DFT results

r²SCAN run on amorphous InGaO_x (In/Ga = 1/2), O atom (bonded to 2 In and 1 Ga; 3.72 Å from the defect) at an O vacancy holding one H (charge -1; as H on metal; the missing O was bonded to 2 In and 1 Ga; nearest metals Ga at 1.6 Å, In at 2.4 Å, In at 2.5 Å, Ga at 3.2 Å and Ga at 3.4 Å) (remark: not checked against measurements; a learned potential made the glass; metals trap two of the electrons, and in HSE06 such forms are almost never as stable as charge +1; includes a lasting rearrangement of the glass; without the cell's charged background, about 0.2 eV higher per unit of positive charge; with the core hole its sign may differ) finished: initial-state contribution to the O 1s binding energy shift from the average over O atoms in the defect-free film = -0.71 eV, initial-state oxygen 1s core-electron binding energy minus that of the same atom without the defect = -0.07 eV
r²SCAN run on amorphous In-Ga-Zn oxide (In:Ga:Zn = 1:4:1), O atom (bonded to 2 Ga and 1 Zn; 2.96 Å from the defect) at an O vacancy (charge 0; the missing O was bonded to 2 Ga and 1 Zn; nearest metals Ga at 1.5 Å, Ga at 1.6 Å, Zn at 2.2 Å, Zn at 3.6 Å and Zn at 3.6 Å) (remark: not checked against measurements; a learned potential made the glass; with the core hole its sign may differ) finished: initial-state contribution to the O 1s binding energy shift from the average over O atoms in the defect-free film = -0.04 eV, initial-state oxygen 1s core-electron binding energy minus that of the same atom without the defect = -0.12 eV